Q: What does optB88-vdW//rev-vdW-DF2 give for the elementary step cyclo[C(CH2)CHCHCHCH]* + O* -> cyclo[C(CH)CHCHCHCH]* + OH* on the Ru(0001) surface (remark: the same calculation in rev-vdW-DF2 missed its lab check)?
A: The activation barrier from the separately adsorbed reactants is 1.90 eV.

Task: estimate the optB88-vdW//rev-vdW-DF2 result for the reaction Mo(CH2CHCH2)Cp(CO)2* + O* → MoCp(CO)2* + CH2CH(CH2)O* on Mo(321) (remark: the same calculation in rev-vdW-DF2 missed its lab check; the barrier may be far too high, as the path may not begin at the reactant's lowest pose; only an estimate, as no saddle converged).
Answer: activation barrier from the separately adsorbed reactants 2.98 eV